According to r2SCAN, CuCo4InSe8 [F-43m] has an elastic constant (C11) of 137 GPa, an elastic constant (C12) of 70.5 GPa and an elastic constant (C44) of 52.4 GPa.
At the r²SCAN+U level, LiCrSi₂O₆ [P2₁/c] shows an elastic constant (C11) of 243 GPa, an elastic constant (C12) of 88.1 GPa, an elastic constant (C13) of 57.5 GPa, an elastic constant (C22) of 203 GPa, an elastic constant (C23) of 48.1 GPa and an elastic constant (C33) of 171 GPa.